At the SCAN+rVV10 level, BeBaAsH (P3m1) shows a V/N of 18 Å3/atom.
At the PBEsol level, V substituting for Pd in delta-Pd2Al3 (P-3m1) (1 in 18) shows a density of states within about 0.4 eV of the Fermi energy of 0.304 states/eV per atom, a spin polarization ratio near the Fermi energy of 1.97 %, a cell spin magnetic moment of 2.565 Bohr magnetons and a maximum atom-resolved spin moment of 1.848 Bohr magnetons.
According to PBEsol, In4PAsSb2 (Amm2) has a θD^el of 217.4 K.
At the SevenNet-l3i5 (machine-learned potential) level, Ga2AlPAs2 (C2/m) shows a bulk elastic modulus of 74 GPa.